DFT results

DD-PBE0 on HSE06 geometries gives the (Mn(Ga) + Ge(Ga)) complex in wurtzite GaN in P6_3mc, #186 (charge 0, spin 5/2, about C1 symmetry, nucleus: Mn with 4 N at 2.06 to 2.11 Å, part of the defect and with the most spin) (remark: not checked against measurements) an e²Qq/h (⁵⁵Mn) of 16.6 MHz.